Simulation summary

With r²SCAN+rVV10, we obtain for C10H10Br4MnN2 (space group C2/c) a mass-specific isochoric heat capacity at 298 K of 0.552 J/g·K.